With DFT (r2SCAN), we obtain for intermetallic YNi2Al3 (P6/mmm, No. 191) an interband ε2 (0.5 eV) of 86, an interband ε2 (0.75 eV) of 57, an interband ε2 (1 eV) of 34, an interband ε2 (1.25 eV) of 21, an interband ε2 (1.5 eV) of 14 and an interband ε2 (2 eV) of 14.
Calculations on the strontium cobalt carbide SrCoC (P21/c, No. 14) with DFT (r2SCAN) yield an interband ε2 (3 eV) of 7.5 and an interband ε2 (5 eV) of 5.3.
With DFT (r2SCAN), we obtain for HfZrAl2 (P4/mmm) an interband ε2 (0.5 eV) of 51, an interband ε2 (0.75 eV) of 37, an interband ε2 (1 eV) of 22, an interband ε2 (1.25 eV) of 17, an interband ε2 (1.5 eV) of 17 and an interband ε2 (2 eV) of 16.
Calculations on intermetallic MgRhIrSn (F-43m, No. 216) with DFT (r2SCAN) yield an interband ε2 (0.5 eV) of 30, an interband ε2 (0.75 eV) of 31, an interband ε2 (1 eV) of 27, an interband ε2 (1.25 eV) of 23, an interband ε2 (1.5 eV) of 19 and an interband ε2 (2 eV) of 15.
Calculations on the niobium ruthenium phosphide NbRuP (Pnma, No. 62) with DFT (r2SCAN) yield an interband ε2 (0.5 eV) of 32, an interband ε2 (0.75 eV) of 30, an interband ε2 (1 eV) of 36, an interband ε2 (1.25 eV) of 37, an interband ε2 (1.5 eV) of 37 and an interband ε2 (2 eV) of 31.
With DFT (r2SCAN), we obtain for intermetallic Zr6RuPt (I4/mmm, No. 139) an interband ε2 (3 eV) of 15 and an interband ε2 (5 eV) of 9.9.
Calculations on intermetallic Zr3Cu (Imm2, No. 44) with DFT (r2SCAN) yield an interband ε2 (3 eV) of 15 and an interband ε2 (5 eV) of 8.6.
With DFT (r2SCAN), we obtain for Sc2PtGa (P21/m) an interband ε2 (0.5 eV) of 33, an interband ε2 (0.75 eV) of 32, an interband ε2 (1 eV) of 34, an interband ε2 (1.25 eV) of 31, an interband ε2 (1.5 eV) of 28 and an interband ε2 (2 eV) of 17.